Computed values

HSE06-D3(BJ)//r2SCAN+rVV10 gives the reaction O-SiH3* + iPrOH → O-SiH2(OiPr)* + H2 (co-reactant's ligand exchange; following O-H* + SiH3(NiPr2) → O-SiH3* + HNiPr2; the grafted Si is bonded to one O of the surface) on (101) face of α-cristobalite (SiO$_{2}$) bearing 4.9 single silanols (≡Si–OH) per square nanometre (periodic cell with a 1.63 nm² cross section) an E$_{LUMO}$ − E$_{vac}$ of the slab after reaction, with any gaseous byproduct removed of -1.02 eV.